{"formula": "Mg2Zn2S3Te", "sg": "Amm2", "case": "at 4 GPa", "xc": "PBEsol", "calculated E_gap [eV]": 1.0}
{"formula": "Al8AsP7", "sg": "P3m1", "xc": "r2SCAN", "calculated E_gap [eV]": 2.0}
{"formula": "HfMo2N", "sg": "P4/nmm", "xc": "HSE12s", "calculated E_gap [eV]": 0.0}
{"formula": "AlBiO3", "sg": "P4mm", "xc": "HSE06", "calculated E_gap [eV]": 3.0}